| compound | symmetry | system | functional | result |
|---|---|---|---|---|
| ZnCd<sub>2</sub>MgSe<sub>4</sub> | I-4, tetragonal | temperature: 300 | HSE06 | κ<sub>L</sub> along the highest-κ<sub>L</sub> direction (BTE, HSE06, 300 K) 6.27 W/(m·K); orientation-averaged phonon thermal conductivity at 300 K excluding phonon-isotope scattering (BTE with the HSE06 hybrid functional) 6.21 W/(m·K); 4ph share of the total scattering rate of heat-carrying phonons at 300 K (HSE06 phonon BTE) 16.0 %; Λ<sub>50</sub> at 300 K (phonon BTE, HSE06) 152.7 nm; aa component of the lattice thermal conductivity tensor at 300 K (phonon Boltzmann equation, DFT-HSE06) 6.27 W/(m·K); bb component of the lattice thermal conductivity tensor at 300 K (BTE with HSE06 force constants) 6.27 W/(m·K) |
| Nb<sub>3</sub>TeI<sub>7</sub> | P3m1, trigonal | - | r²SCAN+rVV10 | net magnetization 0.00 μB per atom |
| Au2AsP2 | C2/m | - | r2SCAN | E<sub>form</sub> -0.15 eV per atom |
| NaZnAs | Pnma | - | HSE06 | cell volume per atom 19.6 A^3/atom |
| AlTi<sub>3</sub>C<sub>4</sub> | Pm-3m, cubic | - | isotropic Eliashberg theory in PBEsol | isotropic Migdal–Eliashberg critical temperature 0.6 K |
| La5Te5S2 | C2/m | - | r²SCAN+rVV10 | incompressibility 55 GPa |
| MAX-phase GaTi<sub>2</sub>C | - | - | r2SCAN | rms group velocity of electrons at the Fermi energy 4.97 10⁵ m/s; plasma frequency along the a axis 4.55 eV; plasma frequency along the b axis 4.55 eV; intraband plasma frequency for c-axis polarisation 1.96 eV |
| GaInAg<sub>2</sub>S<sub>4</sub> | I-4, tetragonal | - | AMSET without the carriers' screening of phonons (r²SCAN's bands fitted to HSE06's, with spin-orbit coupling) | hole mobility at 600 K (AMSET) 7 cm²/(V s); p-type PF_max (AMSET, 600 K) 8.8 μW/(cm K²); thermoelectric power from AMSET for 10¹⁹ holes/cm³ at 600 K 466 μV/K; p-type zT_max at 600 K for an assumed κ<sub>lat</sub> 0.39; μ<sub>h</sub> (AMSET, 600 K, second-best axis) 6 cm²/(V s); Fröhlich scattering rate for holes in the pristine material at 600 K 189.8 per ps |